According to r2SCAN, BaNiCrF7 (C2) has a magnetic moment per atom of 0.0 μB/atom.
At the B3LYP level, orthorhombic FeTeSe (No. 31) (+1.5% uniaxial strain along [010]) shows a calculated smallest direct gap of 1.823 eV.
According to vdW-DF-cx, monoclinic titanium tetrachloride (No. 13) (remark: doubtful) has a CBM effective mass of 3.66 m₀.
According to SevenNet-0 (machine-learned potential), Pt7PdGeSi7 (Pm) (+1.5% uniaxial strain along [001]) has a V/N of 16 A^3/atom.